Calculated properties

NbWS4 in P-6m2, -0.8% biaxial strain in the (0001) plane; GFN1-xTB (tight binding); cell volume per atom 16.6 Å^3/atom
ordered GaP0.5As0.5 in P3m1; DFT-PBEsol; calculated E_g (direct) 0.740 eV [measured: GaP0.5As0.5 (alloy, F-43m): smallest direct gap = 2.04 eV (polycrystal, 1e+17 carriers per cm³, 300 K, electroreflectance)]